| Formula | Space group | Theory | Average lattice thermal conductivity at 300 K [W/mK] | κL perpendicular to c at 300 K [W/mK] | Phonon thermal conductivity along the c-axis at 300 K [W/mK] | Average κL at 300 K (isotopically pure) [W/mK] |
|---|---|---|---|---|---|---|
| rhombohedral ScZnAlO₄ | R3m | r²SCAN | 19.56 | 23.16 | 12.36 | 19.99 |